DFT results

Zn3Ir3Mg2 [Amm2], neutral Ir monovacancy (site 1 of 2), 24-atom cell, from the pure elements by PBEsol → defect formation energy 0.96 eV